DFT results

## near-interface As vacancy at Al2O3 on As-terminated GaAs(001), interface 1 (Al2O3 on the upper As-terminated (001) face of GaAs), 0.7 Å into GaAs, bonded to 2 Al + 2 Ga
HISS results
remark: one site in one model; one charge is only metastable; includes a wider rearrangement of the stack; the defect moves or rebonds away from this site; the carrier is trapped on other atoms nearby; the same calculation in HSE06 missed its lab check
E(-1/-2) − E_V, with E_V of GaAs: 1.83 eV

## near-interfacial arsenic vacancy in the HfO2/GaAs(110) system, interface 1 (HfO2 on the upper (110) face of GaAs), 0.9 Å into GaAs, bonded to 3 Ga + 1 Hf
HSE06 hybrid DFT results
remark: one site in one model; a metastable level; the defect moves or rebonds away from this site; includes a wider rearrangement of the stack; not converged with the cell's size; this method missed its lab check
E(-2/-3) − E_V, with E_V of GaAs: 0.96 eV
energy from the -2/-3 defect transition level up to the GaAs CBM: 0.29 eV
defect level (-2/-3) above E_V of a-HfO2: 4.44 eV
energy from the -2/-3 transition level up to the amorphous HfO2 CBM: 1.12 eV

## P vacancy point defect near the junction of GaAs(001) and In0.5Ga0.5P lattice-coherent with it in the plane, 3.5 Å deep in In0.5Ga0.5P from interface 1, site coordinated by 2 Ga and 2 In
TASK results
remark: one site in one model; a metastable level in HSE06; includes a wider rearrangement of the stack; the same calculation in HSE06 missed its lab check
E(-1/-2) − E_V, with E_V of GaAs: 1.34 eV

## interstitial H near the pseudomorphic Al0.25Ga0.75As/GaAs(001) interface, 5.7 Å deep in GaAs (interface 1), coordination 1 As + 1 Ga in charge state +1, 1 Ga in charge state -1
HISS results
remark: one site in one model; its depth differs with its charge; the same calculation in HSE06 missed its lab check
E(+1/-1) − E_V, with E_V of GaAs: 1.03 eV